Simulation summary

Crystal & Case & Method & Remark & Result \\
\hline
O vacancy with added F near the interface of amorphous HfO2 on monolayer MoS2 & z = 1.1 Å into amorphous HfO₂, with z = 0 at interface 1 & r²SCAN+rVV10 & one site in one model; the defect moves or rebonds away from this site; a lower structure may be missing; not checked against measurements & binding energy (positive if bound) relative to a free F atom (Fermi level at the VBM of monolayer MoS2) 3.85 eV; binding energy (positive if bound) relative to a free F atom (Fermi level at mid-gap of monolayer MoS2) 4.71 eV; binding energy (positive if bound) relative to a free F atom (Fermi level at the CBM of monolayer MoS2) 5.57 eV \\
O vacancy with added F near the interface of SiO2 on Si0.75Ge0.25(001) strained to Si & z = 1.8 Å into amorphous SiO₂, with z = 0 at interface 1 & HISS & one site in one model; not checked against measurements & binding energy of F relative to a free F atom (positive if bound), charge state 0 before and after binding 4.57 eV; energy gain on capture of a neutral F atom from vacuum (Fermi level at the Si₀.₇₅Ge₀.₂₅ conduction-band minimum, positive if exothermic) 4.65 eV \\
N dangling bond (backed by three Ga) with added F near the interface of Al2O3 on GaN(0001) & 1.3 Å from the Al₂O₃/N-face GaN(000-1) interface (interface 2), on the GaN side & r2SCAN & one site in one model; the site was built around H, so may be tight; a lower structure may be missing; not checked against measurements & binding energy of F relative to a free F atom (positive if bound), charge state 0 before and after binding 2.53 eV; energy released on binding a free F atom when EF lies at the top of the GaN valence band 2.53 eV \\
O vacancy with added F near the amorphous HfO₂/amorphous InGa₃Zn₂O₈ interface & z = 1.0 Å into amorphous HfO₂, with z = 0 at interface 1 & r2SCAN & one site in one model; includes a wider rearrangement of the stack; a lower structure may be missing; not checked against measurements & energy required to remove the F atom to a free atom, with the Fermi level at the VBM of amorphous InGa₃Zn₂O₈ 3.24 eV; energy required to remove the F atom to a free atom, with the Fermi level at midgap of amorphous InGa₃Zn₂O₈ 4.09 eV; E_bind of F (isolated-atom reference, positive = stable against loss of the atom), EF at the amorphous InGa₃Zn₂O₈ CBM 4.95 eV \\
regular C-C bond with added F near the interface of SiO2 on the polar faces of 4H-SiC (model 4) & at a depth of 1.1 Å in 4H-SiC, measured from interface 1 between its Si face (0001) and SiO₂ & r2SCAN & one site in one model; the passivant doesn't stay bonded at the defect; the defect moves or rebonds away from this site; not checked against measurements & binding energy of F relative to a free F atom (positive if bound), charge state 0 before and after binding 2.20 eV; fluorine binding energy referenced to the isolated atom (εF = E_VBM of 4H-SiC, positive if favorable) 3.26 eV \\
O vacancy with added F near the amorphous Al₂O₃/amorphous In₃GaZn₂O₈ interface & z = 0.6 Å into amorphous In₃GaZn₂O₈, with z = 0 at interface 2 & HISS & one site in one model; a lower structure may be missing; not checked against measurements & energy required to remove the F atom to a free atom, with the Fermi level at the VBM of amorphous In₃GaZn₂O₈ 3.26 eV; energy required to remove the F atom to a free atom, with the Fermi level at midgap of amorphous In₃GaZn₂O₈ 4.85 eV; E_bind of F (isolated-atom reference, positive = stable against loss of the atom), EF at the amorphous In₃GaZn₂O₈ CBM 6.44 eV \\
Si DB (back bonds: 2 Si, 1 O) + F near the Al₂O₃/Si(001) interface & interface 1 (Al₂O₃ on the upper Si(001) face), 0.6 Å into the Si & r2SCAN & one site in one model; the site was built around H, so may be tight; a lower structure may be missing; not checked against measurements & binding energy of F relative to a free F atom (positive if bound), charge state 0 before and after binding 5.91 eV; binding energy relative to an isolated F atom with the Fermi level at the Si valence band maximum (positive = bound) 5.58 eV; F binding energy with respect to the isolated atom, Fermi energy at the centre of the Si band gap (positive if binding is favourable) 5.91 eV; binding energy Eb with respect to a free F atom (EF at the Si CBM, Eb > 0 if bound) 5.82 eV \\
O vacancy with added F near the amorphous Al₂O₃/amorphous InGaZnO₄ interface & z = 1.4 Å into amorphous Al₂O₃, with z = 0 at interface 2 & HSE06 & one site in one model; not checked against measurements & binding energy of F relative to a free F atom (positive if bound), charge state +1 before and after binding 7.41 eV \\
O vacancy with added F near the amorphous HfO₂/amorphous In₃GaZn₂O₈ interface & z = 0.1 Å into amorphous HfO₂, with z = 0 at interface 1 & HISS & one site in one model; a lower structure may be missing; not checked against measurements & energy required to remove the F atom to a free atom, with the Fermi level at the VBM of amorphous In₃GaZn₂O₈ 1.74 eV; energy required to remove the F atom to a free atom, with the Fermi level at midgap of amorphous In₃GaZn₂O₈ 3.33 eV; E_bind of F (isolated-atom reference, positive = stable against loss of the atom), EF at the amorphous In₃GaZn₂O₈ CBM 4.92 eV \\
Si dangling bond (backed by two Si and one O) with added F near the interface of HfO2/nitrided SiO2 on Si(001) & depth 0.4 Å in the Si, lower (001) face against SiO₂, interface 4 & HSE06 & one site in one model; the site was built around H, so may be tight; a lower structure may be missing; not checked against measurements & binding energy of F relative to a free F atom (positive if bound), charge state 0 before and after binding 6.19 eV; binding energy relative to an isolated F atom with the Fermi level at the Si valence band maximum (positive = bound) 5.95 eV; F binding energy with respect to the isolated atom, Fermi energy at the centre of the Si band gap (positive if binding is favourable) 6.19 eV; binding energy Eb with respect to a free F atom (EF at the Si CBM, Eb > 0 if bound) 6.15 eV \\
Si(110)/SiO₂ interface & Si dangling bond (backed by three Si, a centre of the Pb family) with added F near the interface, located in Si, interface 2 at a distance of 0.8 Å & HSE06 & one site in one model; the site was built around H, so may be tight; a lower structure may be missing; not checked against measurements & binding energy of F relative to a free F atom (positive if bound), charge state 0 before and after binding 5.35 eV; binding energy relative to an isolated F atom with the Fermi level at the Si valence band maximum (positive = bound) 5.18 eV; F binding energy with respect to the isolated atom, Fermi energy at the centre of the Si band gap (positive if binding is favourable) 5.35 eV; binding energy Eb with respect to a free F atom (EF at the Si CBM, Eb > 0 if bound) 5.35 eV \\
Al_Ga+F near the a-SiO₂/a-InGaZnO₄ interface (model 2) & z = 4.1 Å into amorphous InGaZnO₄, with z = 0 at interface 1 & r2SCAN & one site in one model; includes a wider rearrangement of the stack; not checked against measurements & energy required to remove the F atom to a free atom, with the Fermi level at the VBM of amorphous InGaZnO₄ 2.51 eV; energy required to remove the F atom to a free atom, with the Fermi level at midgap of amorphous InGaZnO₄ 2.86 eV; E_bind of F (isolated-atom reference, positive = stable against loss of the atom), EF at the amorphous InGaZnO₄ CBM 3.62 eV \\